First-principles data

Task: estimate the DD-PBE0 on HSE06 geometries result for Pt on the Hf site in HfO₄Zr (Pc) (polar orthorhombic phase, Hf and Zr in alternate (001) planes, charge -3, spin 1/2, about C1 symmetry, nucleus: Zr with 7 O at 2.07 to 2.32 Å, 3.9 Å from the atom with the most spin) (remark: hardly checked against measurements for such a metal; this charge is never the stable one; the isotropic part is numerically unsure by about 3 MHz; the isotropic part lacks core polarization).
Answer: ⁹¹Zr isotropic hyperfine coupling constant -6.36 MHz

Task: estimate the rev-vdW-DF2 result for Al(CH3)3 adsorbed on Al-terminated Al3Ta(110) precovered with 8.6 CH3O per nm² (1.4 nm² cell) (remark: the layer has a lower arrangement that the search missed; a rough estimate, and no saddle; the path's top lies elsewhere).
Answer: energy barrier for the molecule to penetrate the adlayer, relative to the gas phase 2.13 eV